Simulation summary

Q: What does HLE17 give for cubic WNiCuAl in F-43m, cubic?
A: The DOS within ~0.2 eV of EF is 1.107 states/eV per atom and the ⟨vF⟩ is 2.312 10⁵ m/s.

Q: What does DFT-HSE06 give for cubic IrRhZnGa in F-43m, cubic (-3% biaxial strain in the (110) plane)?
A: The DOS within ~0.2 eV of EF is 0.186 states/eV per atom, the ⟨vF⟩ is 11.83 10⁵ m/s, the strain energy Es is 35.54 meV atom⁻¹ and the average of the two in-plane principal stresses (tension taken as positive) is -15.08 GPa.

Task: estimate the DFT-HSE06 result for cubic YScPdCu in F-43m, cubic.
Answer: DOS within ~0.2 eV of EF 0.572 states/eV per atom, ⟨vF⟩ 6.322 10⁵ m/s, isotropic shear modulus μ (Hill approximation) 26.98 GPa, modulus of elasticity (Hill average) 73.60 GPa, elastic stiffness constant C11 138.2 GPa and elastic stiffness constant C12 65.96 GPa

Q: What does r2SCAN+SOC give for tetragonal HfZrLiAg in P4mm, tetragonal?
A: The DOS within ~0.2 eV of EF is 0.405 states/eV per atom.

Task: estimate the DFT-PBEsol result for orthorhombic Co2C in Pnnm, orthorhombic (+1.2% uniaxial strain along [100]).
Answer: DOS within ~0.2 eV of EF 0.964 states/eV per atom, strain energy Es 0.895 meV atom⁻¹ and σ (uniaxial, tension positive) 2.670 GPa

Q: What does TASK give for orthorhombic MoIr in Cmmm, orthorhombic?
A: The DOS within ~0.2 eV of EF is 0.745 states/eV per atom and the ⟨vF⟩ is 4.395 10⁵ m/s.

Q: What does optB88-vdW give for orthorhombic Ta2Al3Sn in Fmmm, orthorhombic?
A: The DOS within ~0.2 eV of EF is 0.341 states/eV per atom.

Q: What does DFT-r2SCAN give for hexagonal Sc4B2SbTe in P-6m2, hexagonal (on the lattice of Sc4C2SbTe)?
A: The DOS within ~0.2 eV of EF is 0.704 states/eV per atom.

Task: estimate the rMS-RPBEl result for hexagonal Zr4GeC2S in P-6m2, hexagonal.
Answer: DOS within ~0.2 eV of EF 0.348 states/eV per atom

Q: What does r2SCAN+rVV10 give for VIr3 in P63/mmc (remark: doubtful)?
A: The DOS within ~0.2 eV of EF is 0.353 states/eV per atom.

Q: What does DFT-r2SCAN give for rhombohedral InGa4As2Sb3 in R3m, rhombohedral (-0.75% uniaxial strain along [0001])?
A: The DOS within ~0.2 eV of EF is 0.026 states/eV per atom, the strain energy Es is 0.522 meV atom⁻¹ and the σ (uniaxial, tension positive) is -0.807 GPa.

Q: What does BEEF-vdW give for orthorhombic NbInPb in Cmcm, orthorhombic (on the lattice of NbInSn)?
A: The DOS within ~0.2 eV of EF is 0.439 states/eV per atom.

Q: What does r2SCAN+rVV10 give for cubic ScFe4Au in F-43m, cubic?
A: The DOS within ~0.2 eV of EF is 0.669 states/eV per atom, the near-EF spin polarization is -68.01 % and the maximum local spin moment is 2.671 μ_B.

Q: What does MS1 give for monoclinic SrRu2S4O2 in C2, monoclinic (+2% biaxial strain in the (001) plane)?
A: The DOS within ~0.2 eV of EF is 0.447 states/eV per atom.

Q: What does HISS+SOC give for MoIr2 in Cmcm?
A: The DOS within ~0.2 eV of EF is 0.478 states/eV per atom.

Q: What does HSEsol give for hexagonal MgCo5 in P-62m, hexagonal (on the lattice of MgRh5)?
A: The DOS within ~0.2 eV of EF is 0.414 states/eV per atom and the near-EF spin polarization is -42.16 %.

Task: estimate the DFT-r2SCAN result for trigonal Ta2Nb4C3 in P3m1, trigonal.
Answer: DOS within ~0.2 eV of EF 0.257 states/eV per atom

Task: estimate the DFT-PBEsol result for AuCu in P-6m2.
Answer: DOS within ~0.2 eV of EF 0.316 states/eV per atom, ⟨vF⟩ 10.83 10⁵ m/s, Drude plasma energy ħω_p averaged over directions 8.324 eV, free-carrier plasma energy in the ab plane 8.244 eV, Drude plasma frequency for light polarized along c 8.483 eV and direction-averaged resistivity scaling figure of merit (ρ0λ) 7.957 10⁻¹⁶ Ω m²

Task: estimate the rev-vdW-DF2 result for cubic YZrInGa in F-43m, cubic.
Answer: DOS within ~0.2 eV of EF 1.192 states/eV per atom and ⟨vF⟩ 2.967 10⁵ m/s

Task: estimate the optB88-vdW result for orthorhombic GaInNAs in Pmn21, orthorhombic (-3% biaxial strain in the (001) plane).
Answer: DOS within ~0.2 eV of EF 0.039 states/eV per atom, strain energy Es 13.30 meV atom⁻¹ and average of the two in-plane principal stresses (tension taken as positive) -3.726 GPa

Task: estimate the WC result for LaYSiSe in R3m (on the lattice of LaYGeSe).
Answer: DOS within ~0.2 eV of EF 0.288 states/eV per atom and ⟨vF⟩ 3.490 10⁵ m/s

Q: What does DFT-HSE06 give for monoclinic TaNbVN3 in Cm, monoclinic?
A: The DOS within ~0.2 eV of EF is 0.039 states/eV per atom.

Task: estimate the DFT-PBEsol result for tetragonal Nb2MoCu in P4/mmm, tetragonal.
Answer: DOS within ~0.2 eV of EF 0.810 states/eV per atom, ⟨vF⟩ 3.437 10⁵ m/s, Drude plasma energy ħω_p averaged over directions 5.398 eV, free-carrier plasma energy in the ab plane 5.250 eV, Drude plasma frequency for light polarized along c 5.682 eV and direction-averaged resistivity scaling figure of merit (ρ0λ) 8.329 10⁻¹⁶ Ω m²

Q: What does DFT (LDA) give for orthorhombic Ca2MgPd2 in Immm, orthorhombic (+2.4% biaxial strain in the (001) plane)?
A: The DOS within ~0.2 eV of EF is 0.415 states/eV per atom, the strain energy Es is 10.33 meV atom⁻¹ and the average of the two in-plane principal stresses (tension taken as positive) is 3.111 GPa.

Q: What does HSE12s+SOC give for tetragonal Hf3Si2 in P4/mbm, tetragonal (-1% biaxial strain in the (001) plane)?
A: The DOS within ~0.2 eV of EF is 0.498 states/eV per atom.

Q: What does r2SCAN+D3(BJ) give for monoclinic Mo2ReSSe5 in Cm, monoclinic (-2.4% biaxial strain in the (001) plane)?
A: The DOS within ~0.2 eV of EF is 0.416 states/eV per atom and the average of the two in-plane principal stresses (tension taken as positive) is -4.223 GPa.

Q: What does DFT-HSE06 give for trigonal Ga3NPSb in P3m1, trigonal (+2.25% shear strain between [0001] and [11-20])?
A: The DOS within ~0.2 eV of EF is 0.079 states/eV per atom, the strain energy Es is 1.160 meV atom⁻¹ and the stress in shear is 0.835 GPa.

Q: What does DFT-PBEsol give for tetragonal NbPd in P4/nmm, tetragonal?
A: The DOS within ~0.2 eV of EF is 0.784 states/eV per atom, the ⟨vF⟩ is 3.664 10⁵ m/s, the elastic stiffness constant C11 is 225.4 GPa, the elastic stiffness constant C12 is 247.8 GPa, the elastic stiffness constant C13 is 154.1 GPa and the elastic stiffness constant C33 is 296.6 GPa.

Task: estimate the WC result for cubic TiCrNiAl in F-43m, cubic (-1.2% uniaxial strain along [001]).
Answer: DOS within ~0.2 eV of EF 1.730 states/eV per atom, ⟨vF⟩ 1.281 10⁵ m/s, near-EF spin polarization -64.82 % and maximum local spin moment 1.373 μ_B

Task: estimate the DFT-HSE06 result for tetragonal PtPd2In in P4/mmm, tetragonal.
Answer: DOS within ~0.2 eV of EF 0.441 states/eV per atom and ⟨vF⟩ 6.166 10⁵ m/s

Task: estimate the DFT-r2SCAN result for orthorhombic Pb3Ge5 in Amm2, orthorhombic (+2.25% biaxial strain in the (010) plane).
Answer: DOS within ~0.2 eV of EF 0.217 states/eV per atom, strain energy Es 6.898 meV atom⁻¹ and average of the two in-plane principal stresses (tension taken as positive) 1.350 GPa

Q: What does r2SCAN-L give for hexagonal NiAg2Sn2 in P-6m2, hexagonal (on the lattice of NiCu2Sn2)?
A: The DOS within ~0.2 eV of EF is 0.259 states/eV per atom.